Calculated properties

Compound  System  Theory  Remark  Core-level Zr 3d5/2 binding-energy shift (relative to the substrate's own line) [eV]
clean (-111) face of ZrO2 in the monoclinic phase  surface Zr atom (bonded to 6 O, and to Cl of the adsorbate; 1.3 Å below the adsorbate-free surface's top heavy atom; one of 4 alike) beside reacted SiMeCl3 (split into CH3Cl2Si (on O and Zr) and Cl (on Zr)), areal coverage of 0.75 per square nanometer  HSE06 ΔSCF on r²SCAN+rVV10 geometries  its lab check passed, but had no case like this; other products may be lower; less sure for a transition metal in a compound  0.08